{"compound": "isolated C adatom on V(110)", "method": "DFT (PBEsol)", "distance to the closest V atom at the energetically most favorable site [angstrom]": 1.91, "height above the topmost atom of the clean surface at the most stable adsorption site [angstrom]": 0.35, "QTAIM (Bader) charge at the minimum-energy site [e]": -1.58, "adatom spin moment magnitude (Hirshfeld) at the preferred adsorption site [μB]": 0.00}